Simulation summary

Formula; Space group; Functional; Result
Sc₂CrZrS₆; R3, No. 146; r²SCAN; "magnitude of CQ(Zr) 2.63 MHz; maximum zirconium nuclear quadrupole resonance (NQR) frequency 0.789 MHz"
La₂Ru₂Zn; C2/c, No. 15; r²SCAN; "magnitude of CQ(Ru) 143 MHz; maximum ruthenium nuclear quadrupole resonance (NQR) frequency 38.7 MHz; Vzz(Zn) -6.97 ×10²¹ V/m²; EFG asymmetry (Zn) 0.82; magnitude of CQ(Zn) 20.6 MHz; maximum zinc nuclear quadrupole resonance (NQR) frequency 5.60 MHz"
ZrTiPt; Imma, No. 74; r²SCAN; "magnitude of CQ(Ti) 13.1 MHz; maximum titanium nuclear quadrupole resonance (NQR) frequency 2.56 MHz"
Co₂AlB₂; Cmmm, No. 65; r²SCAN; "magnitude of CQ(Al) 2.56 MHz; maximum aluminum nuclear quadrupole resonance (NQR) frequency 0.685 MHz; Vzz(B) -0.55 ×10²¹ V/m²; EFG asymmetry (B) 0.01; magnitude of CQ(B) 0.535 MHz; maximum boron nuclear quadrupole resonance (NQR) frequency 0.268 MHz"
Mn₂Ni₃Ga; P3̄m1, No. 164; r²SCAN; "magnitude of CQ(Ga) 3.22 MHz; maximum gallium nuclear quadrupole resonance (NQR) frequency 1.61 MHz"
Zr2GaC; R-3m; r²SCAN; "magnitude of CQ(Ga) 72.7 MHz; maximum gallium nuclear quadrupole resonance (NQR) frequency 36.3 MHz; Vzz(C) 0.00 ×10²¹ V/m²"
LaCoAl₆; P4/mmm, No. 123; r²SCAN; "magnitude of CQ(Co) 19.2 MHz; maximum cobalt nuclear quadrupole resonance (NQR) frequency 4.11 MHz"
C₃₂H₂₈Cl₂CuN₄; P1̄, No. 2; r²SCAN+rVV10; "magnitude of CQ(Cl) 26.8 MHz; maximum chlorine nuclear quadrupole resonance (NQR) frequency 13.7 MHz"
C₁₀H₈BrNO₃; P2₁, No. 4; r²SCAN+rVV10; "magnitude of CQ(Br) 591 MHz; maximum bromine nuclear quadrupole resonance (NQR) frequency 296 MHz"
C₂₀H₈F₁₂N₂O₈Ru₂; P1̄, No. 2; r²SCAN+rVV10; "magnitude of CQ(Ru) 78.3 MHz; maximum ruthenium nuclear quadrupole resonance (NQR) frequency 23.3 MHz"
AgBC4N4; P-43m; r²SCAN; "magnitude of CQ(N) 3.62 MHz; maximum nitrogen nuclear quadrupole resonance (NQR) frequency 2.72 MHz"
V6PtIn; Pm-3; r²SCAN; "magnitude of CQ(In) 11.1 MHz; maximum indium nuclear quadrupole resonance (NQR) frequency 1.84 MHz"
C₁₇H₁₈Br₂N₂O; C2/c, No. 15; r²SCAN+rVV10; "magnitude of CQ(N) 5.44 MHz; maximum nitrogen nuclear quadrupole resonance (NQR) frequency 4.15 MHz; Vzz(Br) 75.7 ×10²¹ V/m²; EFG asymmetry (Br) 0.10; magnitude of CQ(Br) 565 MHz; maximum bromine nuclear quadrupole resonance (NQR) frequency 283 MHz"
Ca₃MnN₃; P6₃/m, No. 176; r²SCAN; "magnitude of CQ(Mn) 16.3 MHz; maximum manganese nuclear quadrupole resonance (NQR) frequency 4.90 MHz; Vzz(N) -1.08 ×10²¹ V/m²; EFG asymmetry (N) 0.94; magnitude of CQ(N) 0.532 MHz; maximum nitrogen nuclear quadrupole resonance (NQR) frequency 0.525 MHz"
C₁₂H₁₁BrN₂O; P1̄, No. 2; r²SCAN+rVV10; "magnitude of CQ(Br) 546 MHz; maximum bromine nuclear quadrupole resonance (NQR) frequency 273 MHz"
LiCa2Pt4Si3; P-4m2; r²SCAN; "magnitude of CQ(Ca) 1.06 MHz; maximum calcium nuclear quadrupole resonance (NQR) frequency 0.205 MHz"